rhombohedral BaZnGe2O6 (space group R-3), lattice fixed to that of SrZnGe2O6 / rigid-ion Morse (force field) / elastic stiffness coefficient c44: 24.02 GPa / ν_VRH: 0.316 / polycrystalline longitudinal elastic wave velocity vl: 5.934 km s⁻¹ / S-wave velocity of the polycrystalline material: 3.079 km s⁻¹ / Debye temperature from elastic wave velocities: 431.0 K
orthorhombic ZrZnPbAl (space group Pmmm) / DFT-PBEsol / bulk modulus B0: 89 GPa